First-principles data

PbSnSe2 [R-3m], (11-20) surface, 13.0 Å film | r2SCAN | surface energy 0.24 J/m²
orthorhombic Si₂CGe [Pmn2₁], (100) facet, film thickness 6.7 Å | r2SCAN (remark: doubtful: it includes the strain energy of another functional's geometry) | surface energy 1.25 J/m²
tetragonal W₄Nb [I4/mmm], (110) facet, film thickness 9.0 Å | r2SCAN | surface energy 3.29 J/m²
tetragonal Ta₂HfC₃ [I4/mmm], (001) facet, film thickness 20.2 Å | PBEsol | surface energy 1.89 J/m²
tetragonal Ni₂Fe [I4/mmm], (100) facet, film thickness 3.8 Å | EAM (force field) | surface energy 2.08 J/m²
rock-salt SrSe [Fm-3m], (110) surface, 19.7 Å film | PBEsol | surface energy 0.79 J/m²
CaF2-type CoSi₂, (110) facet, film thickness 9.5 Å | WC (remark: doubtful: it includes the strain energy of another functional's geometry) | surface energy 1.94 J/m²
NiAs-type ZrTe [P63/mmc], (11-20) surface, 5.5 Å film | MACE-MPA-0 (machine-learned potential) | surface energy 0.82 J/m²
Ta3B2 [P4/mbm], (100) surface, 9.3 Å film | PET-OMat-S (machine-learned potential) | surface energy 3.09 J/m²
Al2GeSiO7 [Cm], (010) surface, 3.9 Å film | PBE (remark: doubtful: it includes the strain energy of another functional's geometry) | surface energy 2.04 J/m²
inverse Heusler AlCoMn₂, (110) facet, film thickness 8.0 Å | SCAN (remark: doubtful: it includes the strain energy of another functional's geometry) | surface energy 1.91 J/m²
hexagonal MoSiC₂ [P6₃mc], (112̄0) facet, film thickness 7.7 Å | PBEsol (remark: doubtful: it includes the strain energy of another functional's geometry) | surface energy 2.21 J/m²
tetragonal Hf₂Si [I4/mcm], (101) facet, film thickness 14.0 Å | PBEsol (remark: doubtful: it includes the strain energy of another functional's geometry) | surface energy 2.39 J/m²
C40 NbSi2 [P6222], (0001) surface, 10.9 Å film | r2SCAN+rVV10 (remark: doubtful: it includes the strain energy of another functional's geometry) | surface energy 2.66 J/m²
monoclinic Pd₂Rh [C2/m], (100) facet, film thickness 6.7 Å | PBE | surface energy 1.75 J/m²
α-quartz SiO₂, (0001) facet, film thickness 5.5 Å | MACE-MPA-0 (machine-learned potential) | surface energy 2.20 J/m² [measured: SiO2 (quartz, P3121): mean surface energy = 0.78 J/m² (powder)]
YTaC2 [R-3m], (10-10) surface, 3.8 Å film | r2SCAN | surface energy 2.86 J/m²
cubic BN [F4̄3m], (110) facet, film thickness 9.0 Å | MACE-MPA-0 (machine-learned potential) | surface energy 2.88 J/m²
cubic YP [Fm3̄m], (001) facet, film thickness 11.2 Å | PBE (remark: doubtful: it includes the strain energy of another functional's geometry) | surface energy 0.74 J/m²
beta-CsCl, (110) facet, film thickness 12.2 Å | LDA (remark: doubtful: it includes the strain energy of another functional's geometry) | surface energy 0.26 J/m²
In3AlN4 [P3m1], (11-20) surface, 8.6 Å film | PBE (remark: doubtful: it includes the strain energy of another functional's geometry) | surface energy 1.18 J/m²
rhombohedral ZnSiN₂ [R3m], (112̄0) facet, film thickness 6.1 Å | vdW-DF-cx (remark: doubtful: it includes the strain energy of another functional's geometry) | surface energy 1.60 J/m²
hexagonal CaKCO₃F [P6̄m2], (112̄0) facet, film thickness 10.3 Å | SevenNet-l3i5 (machine-learned potential) | surface energy 0.42 J/m²
rhombohedral InAlSbBi [R3m], (112̄0) facet, film thickness 9.2 Å | SevenNet-0 (machine-learned potential) | surface energy 0.35 J/m²